Computed values

chalcopyrite cadmium silicon diarsenide by r2SCAN -> magnetic moment per atom 0.00 μB/atom
Ta4GaSi (I422) by r2SCAN -> magnetic moment per atom 0.00 μB/atom
wülfingite (zinc(II) hydroxide) by r2SCAN+rVV10 -> magnetic moment per atom 0.00 μB/atom
Sc6Fe2Pb (Immm) by PBEsol -> magnetic moment per atom 0.00 μB/atom